{"formula": "InGeTe₃", "sg": "No. 162", "xc": "HSE06+D3", "net moment [μB/atom]": 0.0}
{"formula": "Mg₂CuAg", "sg": "No. 123", "xc": "r2SCAN", "net moment [μB/atom]": 0.0}
{"formula": "Ag₂CdSiTe₃Se", "sg": "No. 8", "xc": "r2SCAN", "net moment [μB/atom]": 0.0}
{"formula": "O'3-sodium nickelate", "sg": "No. 12", "xc": "HSE06", "net moment [μB/atom]": 0.0}
{"formula": "Pd2CuAl", "sg": "Fm-3m", "xc": "r2SCAN", "net moment [μB/atom]": 0.0}
{"formula": "Pt2Mo-type MoNi₂", "xc": "PBEsol", "net moment [μB/atom]": 0.0}
{"formula": "Ag8Cd3Ge4TaTe12Se4", "sg": "Cm", "xc": "r2SCAN+rVV10", "net moment [μB/atom]": 0.0}
{"formula": "YIn(AsO4)2", "sg": "I-4m2", "xc": "B3LYP", "net moment [μB/atom]": 0.0}